compound  space group  system  functional  remark  energy of adsorption per nitrogen atom from 1/2 N2, negative when bound, neglecting zero-point vibrations [eV]
NiAl  Pm-3m  free-standing 0.74 nm thick (111) film, 9 atomic layers, both faces Al-terminated, with 7.1 N atoms/nm² adsorbed in an ordered layer on the top face  r2SCAN meta-GGA  not checked against measurements  -0.33
Ir  Fm-3m, cubic  self-supporting film (orientation (111), thickness 0.67 nm), 3 atomic layers thick, top surface covered by an ordered nitrogen overlayer at 7.8 atoms nm⁻²  PBEsol on rescaled r2SCAN geometries  not checked against measurements  -0.03